DFT results

Co₂GaGe (Fm3̄m, #225) / BEEF-vdW (remark: doubtful: it includes the strain energy of another functional's geometry) / E_f -0.13 eV/atom
V3Mo3Sn2 (R32), 1 + 1 superlattice / DFT-LDA / electronic density of states near the Fermi level (within about 0.4 eV) 0.601 states/eV per atom
UPt₄Sn (F4̄3m, #216) / PET-OMat-S (machine-learned potential) / E_f -0.54 eV/atom
Sc₄Au₂ZnAl (R3̄m, #166) / DFT-LDA / electronic density of states near the Fermi level (within about 0.4 eV) 0.960 states/eV per atom
Ir₂PtNi (I4̄m2, #119) / r2SCAN meta-GGA / E_f 0.01 eV/atom
CsAlAsH (P3m1) / HISS (remark: doubtful) / m_h* (harmonic average over directions) 0.487 mₑ
NiPtZn6 (P4/mmm), 1 + 1 superlattice / r2SCAN meta-GGA (remark: doubtful: two programs disagree under PBEsol) / real part of the complex refractive index at 193 nm 0.979
dinickel boride (I4/mcm, #140) / HSE06 hybrid DFT / E_f -0.21 eV/atom [measured: formation enthalpy -63.8 kJ/mol (tetragonal, 298 K)]
MgCdY₆Al₄ (P4/mmm, #123), 1:1 superlattice / r2SCAN meta-GGA / E_f -0.41 eV/atom
SrCaRh2O2 (P-4m2), 1 + 1 superlattice / r2SCAN meta-GGA / calculated energy gap 0.00 eV
Pd₂AuSn (Fm3̄m, #225) / PET-MAD-S 1.6 (machine-learned potential) / mean atomic volume 17.0 Å^3/atom
IrRh₂Al₃ (P4/mmm, #123) / PET-OMat-S (machine-learned potential) / bulk modulus K 201 GPa